We ran HSE12 on the Hg_In⁰ defect (next to 2 Hg and 4 Te) in indium mercury telluride (In4HgTe3) (P2/c, no. 13) (supercell of 32 atoms) and found that its mean density of states in a window of roughly ±0.4 eV centred on E_F is 0.300 states/eV per atom. We ran TPSS on the Y-Pt-Sn compound Y2Pt2Sn (P4/mbm, no. 127) and found that its mean density of states in a window of roughly ±0.4 eV centred on E_F is 0.530 states/eV per atom. When the Ge_Ga defect in Zr-Cu-Ga compound Zr6CuGa2 (P31m, no. 157) (1/12 substitution) is calculated with HSEsol (remark: doubtful: the cells may differ in a second way, such as a distortion that only some of them made, so their differences needn't come from the stated change), the mean density of states in a window of roughly ±0.4 eV centred on E_F is 0.756 states/eV per atom. When the Pb_Nb defect (12-fold site) in niobium boride (Nb3B2) (P4/mbm, no. 127) (Pb doping level: 4.17%) is calculated with GAM, the mean density of states in a window of roughly ±0.4 eV centred on E_F is 0.314 states/eV per atom.